Within r²SCAN, zirconium incorporated on the gold sublattice (Zr<sub>Au</sub>) in B11 TiAu (1 in 16) is found to have a unit cell dimension a of 3.345 Å, a lattice parameter c of 6.073 Å, a ⟨d<sub>NN</sub>⟩ (dopant site, 14-fold coordination) of 3.028 Å and a volume change per atom of 0.956 %.
the NbVCo<sub>2</sub> (110) surface (P4/mmm, tetragonal) (3.9 Å film) was studied in r²SCAN (remark: doubtful), where its magnetic moment equals 0.24 μB per atom.
Within GGA-PBEsol, a neutral nitrogen vacancy defect (Vac<sub>N</sub>) in Ti<sub>3</sub>InN (Cmmm, orthorhombic) (30-atom cell, from the pure elements) is found to have a ΔE<sub>f</sub> of 5.01 eV.
Within r²SCAN, Ge<sub>5</sub>Si<sub>7</sub> (P2, monoclinic) is found to have a unit cell dimension a of 5.530 Å, a lattice parameter b of 5.530 Å and a lattice parameter c of 8.743 Å.
Within HSE, CaMg<sub>5</sub>La<sub>2</sub> (I4/mmm, tetragonal) is found to have a density of electronic states g(E) within roughly 0.2 eV on either side of the Fermi level of 0.590 states/eV per atom.
Within HSE12s+SOC, HfSb<sub>2</sub> (P4/nmm, tetragonal) is found to have a computed bandgap of 0.00 eV.
Copper incorporated on the silver sublattice (Cu<sub>Ag</sub>) in AuAg<sub>2</sub>Sn (P4/mmm, tetragonal) (1 in 16) was studied in r²SCAN, where its substitution energy equals 0.30 eV.
A neutral platinum interstitial (Pt<sub>i</sub>) in Pt<sub>3</sub>CuAl<sub>6</sub> (P3m1, trigonal) (40-atom cell, from the pure elements) was studied in HSE (remark: doubtful: it includes the strain energy of another functional's geometry), where its ΔE<sub>f</sub> equals -1.93 eV.
Within HISS, the Co<sub>2</sub>Pt<sub>2</sub>Ni<sub>5</sub> (001) surface (C2/m, monoclinic) (10.8 Å film) is found to have a computed bandgap of 0.00 eV.
Within DFT-LDA, a neutral sulfur interstitial (S<sub>i</sub>) in Ge<sub>6</sub>SSe<sub>3</sub>Te<sub>2</sub> (P1, triclinic) (36-atom cell, from the pure elements) (remark: doubtful: it includes the strain energy of another functional's geometry) is found to have a ΔE<sub>f</sub> of 0.97 eV.
the PdSnS (001) surface (P2<sub>1</sub>3, cubic) (12.2 Å film) was studied in GW (G₀W₀@r²SCAN), where its computed bandgap equals 0.82 eV.
Within r²SCAN+D3(BJ), an isolated sheet of HfZrTi<sub>2</sub>S<sub>8</sub> (C2/m, monoclinic) (2 layers) is found to have a direction-averaged hole mass m<sub>h</sub> (harmonic mean) of 0.229 m_0.
Within r²SCAN+D3(BJ), indium incorporated on the titanium sublattice (In<sub>Ti</sub>) in NiAs-type TiSe (P6<sub>3</sub>/mmc, hexagonal) (1 in 18) (remark: doubtful: it includes the strain energy of another functional's geometry) is found to have a substitution energy of 3.35 eV.
Within GGA-PBEsol, Sr<sub>4</sub>CaZn (P4/mmm, tetragonal) is found to have a unit cell dimension a of 3.940 Å, a lattice parameter c of 16.08 Å, a density of 3.033 g cm⁻³, an average nearest-neighbor distance of 3.637 Å and a min. internuclear distance of 3.334 Å.
Within r²SCAN+rVV10, BeZnTe<sub>2</sub> (Pmc2<sub>1</sub>, orthorhombic) is found to have a ΔH<sub>f</sub> of -0.48 eV/atom.
Sn substituting for Al (next to 6 Al and 6 Cu) in Cu3Al4 (R-3m) (25% Sn) was studied in HISS, where its density of electronic states g(E) within roughly 0.4 eV on either side of the Fermi level equals 0.263 states/eV per atom.
Within SevenNet-0 (machine-learned potential), Al<sub>2</sub>GeSe (Pmmm, orthorhombic) (remark: doubtful) is found to have a bulk modulus K of 86 GPa.
Within HSE, the Cs<sub>2</sub>TlSb (010) surface (P2<sub>1</sub>/m, monoclinic) (4.7 Å film) is found to have an ionization energy of 3.12 eV.
CdHg<sub>5</sub>SeTe<sub>5</sub> (P1, triclinic) was studied in HISS, where its computed widest band gap in the vicinity of the Fermi level equals 0.339 eV and its computed E<sub>LUMO</sub> − E<sub>HOMO</sub> equals 0.339 eV.
the NbMo<sub>3</sub> (0001) surface (R-3m, rhombohedral) (5.5 Å film) was studied in optB88-vdW, where its computed bandgap equals 0.00 eV.
Within GGA-PBEsol, antimony incorporated on the selenium sublattice (Sb<sub>Se</sub>) (site 2 of 2) in a sheet of Mo<sub>4</sub>S<sub>5</sub>Se<sub>2</sub>Te (1 in 8) is found to have a substitution energy of 2.02 eV.
Within HSE, a slab cut parallel to the (110) plane of Mg<sub>2</sub>ZrTi (about 8 Å thick, with Ag for the outermost Mg) (remark: doubtful: the cells may be in different spin or electronic states, so their differences needn't come from the stated change) is found to have a vacuum work function of 3.41 eV.
Sodium incorporated on the gadolinium sublattice (Na<sub>Gd</sub>) in hexagonal Gd<sub>2</sub>O<sub>3</sub> (P-3m1, trigonal) (25% Na) was studied in GGA-PBEsol, where its unit cell dimension a equals 3.806 Å, its lattice parameter c equals 5.235 Å, its ⟨d<sub>NN</sub>⟩ (dopant site, 7-fold coordination) equals 2.384 Å and its volume change per atom equals -5.175 %.
Within HSE, a neutral selenium vacancy defect (Vac<sub>Se</sub>) (next to 1 Sb and 2 Ti) in a sheet of TiSbSe<sub>4</sub> (36-atom cell, from the pure elements) (remark: doubtful: it includes the strain energy of another functional's geometry) is found to have a ΔE<sub>f</sub> of 0.70 eV.
the Zr<sub>3</sub>IrRh<sub>2</sub>Zn<sub>3</sub> (10-10) surface (P-62m, hexagonal) (6.3 Å film) was studied in PBEsol+DMFT, where its largest lasting magnetic moment of any d shell in the paramagnetic regime equals 0.039 μB, its largest instantaneous d-shell magnetic moment equals 1.182 μB and its QP mass enhancement equals 1.017.
Sn<sub>2</sub>Ge<sub>8</sub>Se<sub>5</sub>STe<sub>4</sub> (Amm2, orthorhombic) was studied in DFT-LDA (remark: doubtful: it includes the strain energy of another functional's geometry), where its excess enthalpy over a mechanical mixture of I4mm SnGe<sub>4</sub>Se<sub>3</sub>Te<sub>2</sub> and I4mm SnGe<sub>4</sub>S<sub>3</sub>Te<sub>2</sub> equals -3.667 meV per atom.
Within r²SCAN, the BaCuGe<sub>3</sub> (100) surface (I4mm, tetragonal) (4.5 Å film) is found to have a γ<sub>surf</sub> of 0.66 J/m^2.
Within PET-OMAD-S (machine-learned potential), Y4ScAg5 (P4/mmm) is found to have a G<sub>VRH</sub> of 27.99 GPa, a Young's modulus (Voigt–Reuss–Hill average) of 74.23 GPa, a C<sub>11</sub> of 93.89 GPa, a C<sub>12</sub> of 59.12 GPa, a C<sub>13</sub> of 58.78 GPa and a C<sub>33</sub> of 98.00 GPa.
Within GW (G₀W₀@r²SCAN), neutral cobalt on the lithium site (Co<sub>Li</sub>) in LiZrCoGe (F-43m, cubic) (32-atom cell) is found to have a computed widest band gap in the vicinity of the Fermi level of 0.796 eV and a computed E<sub>LUMO</sub> − E<sub>HOMO</sub> of 0.796 eV.
Mn<sub>4</sub>NiPd<sub>19</sub>Ga<sub>4</sub> (I4/mmm, tetragonal) was studied in r²SCAN, where its density of electronic states g(E) within roughly 0.4 eV on either side of the Fermi level equals 0.563 states/eV per atom, its electron spin polarization in an energy window around E<sub>F</sub> equals -24.44 % and its max. atomic spin moment m<sub>s</sub> equals 4.245 μB.
Within HSEsol, Ta<sub>11</sub>CdSe<sub>24</sub> (P31m, trigonal) is found to have a density of electronic states g(E) within roughly 0.4 eV on either side of the Fermi level of 0.473 states/eV per atom.
Within mBEEF, Co<sub>2</sub>Pt<sub>2</sub>Cu<sub>5</sub> (Imm2, orthorhombic) is found to have a density of electronic states g(E) within roughly 0.4 eV on either side of the Fermi level of 0.610 states/eV per atom, an electron spin polarization in an energy window around E<sub>F</sub> of -49.96 % and a max. atomic spin moment m<sub>s</sub> of 2.045 μB.